Within r²SCAN, for one domain at 0 K, Na₃AsS₃ (sodium thioarsenite) (R3c) is found to have an absolute c-axis piezoelectric strain coefficient d33 of 33.1 pC/N. Within a symmetry test for piezoelectricity, Br₃LiSr (P6₃/mmc) is found to have an absolute c-axis piezoelectric strain coefficient d33 of 0.0 pC/N, a highest piezoelectric coupling k² for thickness-longitudinal vibration of 0.0 %, a piezoelectric charge coefficient d33 along the direction of its maximum of 0.0 pC/N, an e33,max of 0.00 C/m², a largest thin-film transverse piezoelectric coefficient e31,f of 0.00 C/m² and a maximum piezoelectric voltage constant g33 of 0 mV m/N. Ca(IO3)2 (P21) was studied in r²SCAN, for one domain at 0 K, where its absolute c-axis piezoelectric strain coefficient d33 equals 0.0 pC/N. Within r²SCAN, for one domain at 0 K, BaGaLaO₄ (I4mm) is found to have an absolute c-axis piezoelectric strain coefficient d33 of 1.2 pC/N. Within r²SCAN, for one domain at 0 K, LiNa₂Nb₃O₉ (P3c1) is found to have an absolute c-axis piezoelectric strain coefficient d33 of 13.5 pC/N. Within a symmetry test for piezoelectricity, CoH₆Na₃ (R3̄) is found to have an absolute c-axis piezoelectric strain coefficient d33 of 0.0 pC/N, a highest piezoelectric coupling k² for thickness-longitudinal vibration of 0.0 %, a piezoelectric charge coefficient d33 along the direction of its maximum of 0.0 pC/N, an e33,max of 0.00 C/m², a largest thin-film transverse piezoelectric coefficient e31,f of 0.00 C/m² and a maximum piezoelectric voltage constant g33 of 0 mV m/N. Within r²SCAN, for one domain at 0 K, Li₂S₄SnSr (I4̄2m) is found to have an absolute c-axis piezoelectric strain coefficient d33 of 0.0 pC/N. Within r²SCAN, for one domain at 0 K, LiTaWO6 (R3) is found to have an absolute c-axis piezoelectric strain coefficient d33 of 9.5 pC/N. wurtzite gallium nitride was studied in r²SCAN+rVV10, for one domain at 0 K, where its absolute c-axis piezoelectric strain coefficient d33 equals 2.7 pC/N. AsBaHMg (P3m1) was studied in r²SCAN, for one domain at 0 K, where its absolute c-axis piezoelectric strain coefficient d33 equals 27.0 pC/N. NaI (sodium iodide) (P6₃/mmc) was studied in a symmetry test for piezoelectricity, where its absolute c-axis piezoelectric strain coefficient d33 equals 0.0 pC/N, its highest piezoelectric coupling k² for thickness-longitudinal vibration equals 0.0 %, its piezoelectric charge coefficient d33 along the direction of its maximum equals 0.0 pC/N, its e33,max equals 0.00 C/m², its largest thin-film transverse piezoelectric coefficient e31,f equals 0.00 C/m² and its maximum piezoelectric voltage constant g33 equals 0 mV m/N. NaIO₃ (sodium iodate) (R3c) was studied in r²SCAN, for one domain at 0 K, where its absolute c-axis piezoelectric strain coefficient d33 equals 24.3 pC/N.